First-principles data

formula & symmetry & system & theory & volume [Å³/atom] \\
\hline
ScSb2S4I & P4/mmm, #123 & - & PBEsol & 30.7 \\
CsKH2F4 & I422, #97 & under biaxial strain of +2.4% in the (001) plane & PBEsol & 16.6 \\
Sr2NbTiO6 & P4/mmm, #123 & - & PBEsol & 12.4 \\
Ge3Si7 & Imm2, #44 & - & PBE & 21.4 \\